| formula | symmetry | method | result |
|---|---|---|---|
| simmonsite (Na2LiAlF6) | - | PBE | ρ 2.92 g/cm^3; formation energy ΔE_cp relative to the most competing phases 14 meV atom⁻¹; cohesive energy of the solid 4.57 eV atom⁻¹ |
| CsNaHg2S3 | Pmm2 | HSE06 | computed minimum direct band gap 1.66 eV |
| cubic LiCaH3 | Pm-3m | r2SCAN+rVV10 | computed band-gap energy 1.8 eV |
| orthorhombic Ca2Pd4GeSb | Pmn21 | PBEsol | formation energy per atom -0.8 eV atom⁻¹ |
| monoclinic FeHF3(HF2) | Cc | r2SCAN+U | computed minimum direct band gap 4.17 eV |
| olivine-type Ca2SiSe4 | - | HSEsol | computed minimum direct band gap 3.41 eV; ρ 3.63 g/cm^3; formation energy ΔE_cp relative to the most competing phases 6 meV atom⁻¹ |
| (110) cubic Y2RhPd surface | Fm-3m | r2SCAN | specific surface energy 1.2 J/m2 |
| monoclinic Hf2GeO6 | P21/c | PBE | ρ 8.59 g/cm^3; formation energy ΔE_cp relative to the most competing phases 62 meV atom⁻¹; cohesive energy of the solid 6.70 eV atom⁻¹ |